DFT results

We ran HSE on a neutral H interstitial in Pt3Ag5 [R-3m] (32-atom cell) and found that its density of states within about 0.4 eV of the Fermi energy is 0.289 states/eV per atom.
We ran GGA-PBEsol on a neutral Zn-on-Y antisite in Y2CoZn [Fm-3m] (32-atom cell) and found that its density of states within about 0.4 eV of the Fermi energy is 0.757 states/eV per atom, its spin polarization near the Fermi level is -4.03 %, its M_tot per cell is 1.356 μB and its maximum site-projected spin moment is 0.472 μB.
We ran r2SCAN+SOC on LaPdZnGa2 [#119] and found that its density of states within about 0.2 eV of the Fermi energy is 0.617 states/eV per atom.
We ran r²SCAN on Ca3Pt7Al2 [#12] and found that its density of states within about 0.4 eV of the Fermi energy is 0.409 states/eV per atom.
When a (110)-oriented surface of ordered MgS0.5Te0.5 [#122] (8.6 Å thick film) is calculated with HISS (remark: doubtful: it includes the strain energy of another functional's geometry), the E_surf is 0.48 J m-2.
When Cd substituting for Al in Fe2AlB2 [P4/mbm] (1 in 6) is calculated with mBEEF, the density of states within about 0.4 eV of the Fermi energy is 0.224 states/eV per atom, the spin polarization near the Fermi level is 12.75 %, the M_tot per cell is 16.91 μB and the maximum site-projected spin moment is 1.518 μB.
We ran HSE on CsHgBrI2 [#11] and found that its cell volume per atom is 51.3 Å3/atom.
When a (11-20)-oriented surface of BeCdZnTe3 [#156] (6.4 Å thick film) is calculated with HSE12, the EA is 3.43 eV.
We ran WC on Te substituting for S (site 2 of 3) in BeZn5S3Se3 [Cm] (1 in 9) (remark: doubtful: it includes the strain energy of another functional's geometry) and found that its substitution energy E_sub is 1.09 eV.
We ran r²SCAN on a (10-10)-oriented surface of Rh5Co [#164] (9.2 Å thick film) and found that its density of states within about 0.2 eV of the Fermi energy is 1.375 states/eV per atom, its spin polarization near the Fermi level is -11.95 % and its maximum site-projected spin moment is 2.214 μB.
When MgMn4ZnSe6 [#38] is calculated with HSE, the maximum site-projected spin moment is 4.541 μB.
We ran GGA-PBEsol on Be2GeSiAs3P [#1] and found that its theoretical VBM–CBM gap is 0.53 eV.
We ran r2SCAN+SOC on the (010) surface of TiTaMo4 [Cmmm] (19.1 Å film) and found that its density of states within about 0.2 eV of the Fermi energy is 0.994 states/eV per atom.
When a neutral Sr vacancy in SrCaMnO4 [I4mm] (28-atom cell) is calculated with TM (remark: doubtful), the M_tot per cell is 0.299 μB and the maximum site-projected spin moment is 2.478 μB.
We ran WC on TiO [#225] and found that its density of states within about 0.4 eV of the Fermi energy is 0.674 states/eV per atom.
When Mo at the Sn position in Pd2Sn [#62] (1/8 substitution) is calculated with HSE, the density of states within about 0.4 eV of the Fermi energy is 0.386 states/eV per atom.
We ran r²SCAN on Se at the I position (next to 2 Ga, 3 K and 1 Na) in K2NaGaI4 [#10] (with 6.25% selenium) and found that its lattice parameter a is 8.261 Å, its lattice parameter b is 4.796 Å, its c lattice constant is 8.335 Å, its mean distance between the dopant and its 6 nearest neighbours is 3.164 Å and its per-atom volume change ΔV/V0 is -2.032 %.
When MgGaAlS3Se [#8] is calculated with r²SCAN, the lattice parameter a is 10.48 Å, the lattice parameter b is 7.791 Å, the c lattice constant is 7.854 Å, the density is 3.068 g cm⁻³, the mean NN distance is 2.294 Å and the lattice angle β of the conventional cell is 90.78 °.
When Au4InSn2 [#55] is calculated with GGA-PBEsol, the cell volume per atom is 22.1 Å3/atom.
When YIn2Sc3Pd6 [#71] is calculated with r²SCAN, the enthalpy of formation is -0.87 eV/atom.
When Ga at the Mn position in CaMnF6 [#225] (1/4 substitution) is calculated with r²SCAN (remark: doubtful: two programs disagree under PBEsol), the substitution energy E_sub is 2.95 eV.
When a (100)-oriented surface of Au2Cu2SnSb [#107] (8.3 Å thick film) is calculated with HISS, the theoretical VBM–CBM gap is 0.00 eV.
We ran HSE on Cr substituting for Fe (site 3 of 6) in Fe6PtPdNi2 [P4mm] (16.7% Cr) (remark: doubtful: it relaxed to a cell whose proportions differ from the given one's by over 8%) and found that its density of states within about 0.4 eV of the Fermi energy is 0.367 states/eV per atom, its spin polarization near the Fermi level is -24.73 %, its M_tot per cell is 22.33 μB and its maximum site-projected spin moment is 3.816 μB.
We ran r2SCAN+SOC on a (100)-oriented surface of HfZr2Ga2 [#127] (7.2 Å thick film) (remark: doubtful: it includes the strain energy of another functional's geometry) and found that its E_surf is 2.22 J m-2.